DFT results

## Sr2Bi2O7 (Imma), ε_[001] = -0.8%, uniaxial
HSE06 hybrid DFT results
calculated band gap Eg: 1.80 eV

## LaScPd2 (P4/mmm)
r2SCAN+SOC results
calculated band gap Eg: 0.00 eV

## HfRuIrAl (F-43m), ε_[111] = +1%, uniaxial
HSE06 hybrid DFT results
calculated band gap Eg: 0.57 eV

## ordered AlP0.5Sb0.5 (R3m), biaxial ε∥ = -4.5%, (10-10) plane
CAM-B3LYP results
calculated band gap Eg: 3.19 eV

## ordered Ge0.25Si0.75 (R3m)
M06-SX results
calculated band gap Eg: 0.94 eV

## Ti2TaB6 (P6/mmm)
r2SCAN-L results
calculated band gap Eg: 0.00 eV

## Co4PtAl5 (P4/mmm), +1.12% [110]/[001] shear strain
MS2 results
calculated band gap Eg: 0.00 eV

## Mg2LaYZn4In2 (C222)
r2SCAN meta-GGA results
calculated band gap Eg: 0.00 eV

## SrNbO2 (R-3m)
HSE06 hybrid DFT results
remark: doubtful: a missing or small moment may come from starting with too little spin, or none
calculated band gap Eg: 0.00 eV

## NiSnF6 (R-3), at 2.5 gigapascals
r2SCAN+rVV10 results
calculated band gap Eg: 3.16 eV

## In4Al2PSb5 (P3m1), biaxial ε∥ = +3%, (0001) plane
DFT-LDA results
calculated band gap Eg: 0.00 eV

## Hg3SeTe2 (P-4m2), on the lattice of Cd3SeTe2
HSE06 hybrid DFT results
calculated band gap Eg: 0.00 eV